At the HSE06 level, CuAgHf₂(110) in P4mm (7.0-Å-thick slab) shows a density of states within about 0.2 eV of the Fermi level of 0.547 states/eV per atom. At the HSE06 level, a Mn-on-Se substitution (3-fold site) in Bi₂Se₃O₁₀ in C2/c (1 in every 6 substituted) shows a mean distance from the doped site to its 3 nearest neighbours of 1.791 Å and a change in volume per atom of -5.267 %. According to mBEEF, a neutral vacancy on the U sublattice in Sn₃U in P4/mmm (32-atom supercell) (remark: doubtful) has a net spin moment of the cell of 3.047 μB. At the HISS level, a neutral vacancy on the Ge sublattice (next to 1 Ge, 3 Pd and 5 Zr) in PdZr₂Ge₂ in C2/m (30-atom supercell) shows a density of states within about 0.4 eV of the Fermi level of 0.363 states/eV per atom. According to HISS, BaSrCdPBi(010) in Cmc2₁ (17.0-Å-thick slab) has an ionization potential of 2.43 eV. According to SevenNet-l3i5 (machine-learned potential), Rh₂PrSi₂(100) in I4/mmm (6.1-Å-thick slab) has a surface energy of 1.45 J/m2. According to HSE06, CsZnI3 in C2/m has a calculated band gap of 4.27 eV. According to HISS, a neutral vacancy on the Ti sublattice in Rh₉IrTi₂ in P4/mmm (48-atom supercell) has a density of states within about 0.4 eV of the Fermi level of 0.540 states/eV per atom. At the PBEsol level, RbK₅Br₆ in Cm shows an electron effective mass of 0.37 m_e. According to r2SCAN, HgTlCl₃(100) in Pnma (9.1-Å-thick slab) has an ionization potential of 6.98 eV. According to HSE06, a neutral vacancy on the Cu sublattice in Ni₂Cu₂Ca₃As₄ in P3̄m1 (33-atom supercell) has a density of states within about 0.4 eV of the Fermi level of 0.326 states/eV per atom. According to GW (G0W0@r2SCAN), a Sb-on-P substitution (next to 4 In) in ordered In₀.₅Ga₀.₅P₀.₅As₀.₅ in P4̄m2 (1 in every 8 substituted) has a calculated widest gap near the Fermi level of 1.113 eV and a calculated gap between filled and empty levels of 1.113 eV. According to PBEsol, a (110) film of Mn2CoZn (about 8 Å thick, with Mg for the outermost Zn) has a magnetic moment of 1.78 μB/atom. According to r2SCAN, a (110) thin film of MnTaTi (t ≈ 11 Å, outermost Mn atoms replaced with V) has a density of states within about 0.2 eV of the Fermi level of 1.063 states/eV per atom. According to HSE06, Ni₂PtCoFe₂(110) in P4mm (3.6-Å-thick slab) has a work function of 4.51 eV. At the LDA level, Zr substituting for Sn in chalcopyrite ZnSnAs2 in I-42d (1 in 8) (remark: doubtful: it includes the strain energy of another functional's geometry) shows a substitution energy of -0.31 eV. According to HSE06, PbSe(101̄0) in P6₃/mmc (10.9-Å-thick slab) (remark: doubtful: it includes the strain energy of another functional's geometry) has a surface energy of 0.28 J/m2. According to r2SCAN+rVV10, SnWS₄ in Cm has a lattice constant a of 12.12 Å, a lattice constant b of 3.362 Å, a lattice constant c of 6.253 Å, a density of 5.701 g/cm³, a mean distance to the nearest neighbour of 2.442 Å and a β of the conventional cell of 99.88 °. According to PBEsol+SOC, Mn₂CrSi(110) in Fm3̄m (3.9-Å-thick slab) (remark: doubtful) has a surface energy of 2.71 J/m2. According to PET-OMat-S (machine-learned potential), a neutral Mn-on-Fe antisite defect (site 2 of 3) in Fe₃MnB₄ in Pmm2 (pure-element reservoirs, 32-atom supercell) has a formation energy of -0.28 eV. According to HSE06, a neutral Ni vacancy (10-fold site) in LaNi6Cu6 in C2/m (26-atom cell) has a density of states within about 0.4 eV of the Fermi level of 0.397 states/eV per atom. At the r2SCAN level, Ga₄Ag₅(110) in I4/mmm (21.0-Å-thick slab) (remark: doubtful: the cells may differ in a second way, such as a distortion that only some of them made, so their differences needn't come from the stated change) shows a work function of 4.34 eV. At the r2SCAN+D3(BJ) level, a Ti-on-Hf substitution in HfScTe₄ in P2/m (1 in every 4 substituted) shows a lattice constant a of 6.621 Å, a lattice constant b of 3.946 Å, a lattice constant c of 6.865 Å, a mean distance from the doped site to its 6 nearest neighbours of 2.784 Å and a change in volume per atom of -1.397 %. At the r2SCAN+D3(BJ) level, a 2D sheet of ZnSr₂O₂I₂ in I4/mmm (N = 2 layers) shows an ionization potential of 5.43 eV. According to HSE03, PtCaBa(100) in P4/nmm (7.1-Å-thick slab) (remark: doubtful: it includes the strain energy of another functional's geometry) has a surface energy of 0.42 J/m2. According to r2SCAN, Pb₂MgSSe₂(112̄0) in P3m1 (10.2-Å-thick slab) has an ionization potential of 5.01 eV. At the r2SCAN+rVV10 level, Ni₂Si(101̄0) in P6̄2m (16.6-Å-thick slab) shows a density of states within about 0.2 eV of the Fermi level of 0.445 states/eV per atom. At the r2SCAN level, VHfGe(100) in P4/nmm (7.3-Å-thick slab) shows a density of states within about 0.2 eV of the Fermi level of 0.863 states/eV per atom. According to LDA, a Fe-on-Cd substitution in CdCN₂ in R3̄m (1 in every 13 substituted) has a net spin moment of the cell of 4 μB and a largest spin moment on one atom of 3.435 μB. According to r2SCAN, PdSrTe(112̄0) in P6̄m2 (6.9-Å-thick slab) has an electron affinity of 3.29 eV. According to r2SCAN, a neutral Se self-interstitial in Cr₂MnSe₄ in P1̄ (28-atom supercell) (remark: doubtful) has a net spin moment of the cell of 0.295 μB and a largest spin moment on one atom of 4.044 μB. At the PET-MAD-S 1.6 (machine-learned potential) level, a neutral S vacancy in Y8GeAs4S3 in R-3m (32-atom cell, from the pure elements) shows a formation energy of 5.08 eV.